Crystal, System, Method, Remark, Result
gaseous Ir(hfac)(cod), "name: (1,5-cyclooctadiene)(hexafluoroacetylacetonato)iridium", B2GP-PLYP-D3(BJ)//ωB97X-D3(BJ), not checked against measurements, ionization energy without geometry relaxation 7.82 eV; adiabatic ionization energy 7.69 eV; EA_vert 1.17 eV; EA_adiab 1.65 eV; negative-ion vertical detachment energy 1.90 eV
gaseous GeI3, name: triiodogermyl radical, CCSD(T)//ωB97X-D3(BJ), not checked against measurements, ionization energy without geometry relaxation 8.15 eV; adiabatic ionization energy 7.55 eV; EA_adiab 3.77 eV
gaseous SiCl3(NH2), name: aminotrichlorosilane, B2GP-PLYP-D3(BJ)//ωB97X-D3(BJ), not checked against measurements, ionization energy without geometry relaxation 10.71 eV; adiabatic ionization energy 10.00 eV; EA_adiab 0.31 eV; negative-ion vertical detachment energy 2.59 eV
gaseous Ti(OMe)4, name: tetramethoxotitanium, ωB97M-V//ωB97X-D3(BJ), not checked against measurements, ionization energy without geometry relaxation 9.78 eV; adiabatic ionization energy 8.85 eV; EA_adiab 0.50 eV; negative-ion vertical detachment energy 1.36 eV
gaseous ZrCl2(NH2), name: amidodichlorozirconium, B2GP-PLYP-D3(BJ)//ωB97X-D3(BJ), not checked against measurements, ionization energy without geometry relaxation 7.25 eV; adiabatic ionization energy 7.11 eV; EA_vert 0.78 eV; EA_adiab 0.91 eV; negative-ion vertical detachment energy 1.12 eV
gaseous CH2BrI, name: bromoiodomethane, B2GP-PLYP-D3(BJ)//ωB97X-D3(BJ), -, ionization energy without geometry relaxation 9.55 eV
gaseous TiMe3, name: trimethyltitanium, PBE0-D3(BJ)//ωB97X-D3(BJ), not checked against measurements, ionization energy without geometry relaxation 7.31 eV; adiabatic ionization energy 6.91 eV; EA_vert 0.15 eV
gaseous AlH(PH3), name: hydrido(phosphine)aluminium, r2SCAN-D4//ωB97X-D3(BJ), not checked against measurements, ionization energy without geometry relaxation 7.18 eV; adiabatic ionization energy 6.75 eV; EA_vert 0.43 eV; EA_adiab 0.61 eV; negative-ion vertical detachment energy 0.68 eV
gaseous InOCl, name: chlorooxoindium, ωB97M-V//ωB97X-D3(BJ), not checked against measurements, ionization energy without geometry relaxation 9.54 eV; adiabatic ionization energy 9.31 eV; EA_vert 0.97 eV; EA_adiab 2.12 eV
gaseous Ga(MeCp)Me, name: methyl(methylcyclopentadienyl)gallium, ωB97M-V//ωB97X-D3(BJ), not checked against measurements, "ionization energy without geometry relaxation 6.72 eV; adiabatic ionization energy 5.21 eV; EA_vert 0.74 eV; EA (adiabatic, to the rearranged anion) 1.63 eV; anion VDE (rearranged anion structure) 2.37 eV"
gaseous SiMe2(SiMe3), name: dimethyl(trimethylsilyl)silicon, B2GP-PLYP-D3(BJ)//ωB97X-D3(BJ), not checked against measurements, ionization energy without geometry relaxation 6.85 eV; adiabatic ionization energy 6.03 eV; EA_vert 0.42 eV; EA_adiab 1.04 eV; negative-ion vertical detachment energy 1.61 eV
gaseous CdI2, name: cadmium diiodide, B2GP-PLYP-D3(BJ)//ωB97X-D3(BJ), -, ionization energy without geometry relaxation 9.51 eV
gaseous Mo(O)H, name: hydridooxomolybdenum, PBE0-D3(BJ)//ωB97X-D3(BJ), not checked against measurements, ionization energy without geometry relaxation 8.14 eV; adiabatic ionization energy 7.96 eV; EA_vert 0.94 eV
gaseous Ni(CO)3(py), name: tricarbonyl(pyridine)nickel, PBE0-D3(BJ)//ωB97X-D3(BJ), not checked against measurements; the double hybrid and the other functionals disagree, ionization energy without geometry relaxation 7.19 eV; adiabatic ionization energy 6.69 eV
gaseous Hf(CH2Ph)Cl3, name: (benzyl)trichlorohafnium, r2SCAN-D4//ωB97X-D3(BJ), not checked against measurements, "ionization energy without geometry relaxation 8.34 eV; first adiabatic ionization energy (cation relaxes to a rearranged structure) 7.47 eV; EA_vert 0.72 eV; EA (adiabatic, to the rearranged anion) 1.13 eV; anion VDE (rearranged anion structure) 1.71 eV"
gaseous ZrF3, name: zirconium trifluoride, ωB97M-V//ωB97X-D3(BJ), -, ionization energy without geometry relaxation 8.15 eV
gaseous BH3(CO), name: carbonyltrihydridoboron, B2GP-PLYP-D3(BJ)//ωB97X-D3(BJ), not checked against measurements, ionization energy without geometry relaxation 12.18 eV; first adiabatic ionization energy (cation relaxes to a rearranged structure) 10.49 eV; EA_adiab 0.09 eV; negative-ion vertical detachment energy 1.25 eV
gaseous AuCl(CNMe), name: chloro(methyl isocyanide)gold, B2GP-PLYP-D3(BJ)//ωB97X-D3(BJ), not checked against measurements, ionization energy without geometry relaxation 9.35 eV; adiabatic ionization energy 9.32 eV; EA_adiab 0.50 eV; negative-ion vertical detachment energy 1.86 eV
gaseous HfCpF2, name: (cyclopentadienyl)difluorohafnium, B2GP-PLYP-D3(BJ)//ωB97X-D3(BJ), not checked against measurements, ionization energy without geometry relaxation 6.83 eV; adiabatic ionization energy 6.73 eV; EA_vert 0.47 eV; EA_adiab 0.55 eV; negative-ion vertical detachment energy 0.58 eV
gaseous InCpMe2, name: (cyclopentadienyl)dimethylindium, PBE0-D3(BJ)//ωB97X-D3(BJ), not checked against measurements, "ionization energy without geometry relaxation 7.87 eV; adiabatic ionization energy 7.38 eV; EA (adiabatic, to the rearranged anion) 0.55 eV; anion VDE (rearranged anion structure) 1.46 eV"
gaseous SnMe3(OPh), name: trimethyl(phenoxo)tin, PBE0-D3(BJ)//ωB97X-D3(BJ), not checked against measurements, ionization energy without geometry relaxation 7.62 eV; adiabatic ionization energy 7.22 eV; EA_adiab 0.17 eV; negative-ion vertical detachment energy 1.95 eV
gaseous IrO4, name: iridium tetroxide, PBE0-D3(BJ)//ωB97X-D3(BJ), not checked against measurements; the double hybrid and the other functionals disagree, ionization energy without geometry relaxation 10.39 eV
gaseous CClBr2, name: dibromochloromethyl radical, PBE0-D3(BJ)//ωB97X-D3(BJ), not checked against measurements, ionization energy without geometry relaxation 8.28 eV; EA_vert 0.87 eV; EA_adiab 2.06 eV; negative-ion vertical detachment energy 3.12 eV
gaseous SiCl(NMe2), name: chloro(dimethylamido)silicon, r2SCAN-D4//ωB97X-D3(BJ), not checked against measurements, ionization energy without geometry relaxation 8.80 eV; adiabatic ionization energy 8.31 eV; EA_adiab 0.37 eV; negative-ion vertical detachment energy 1.31 eV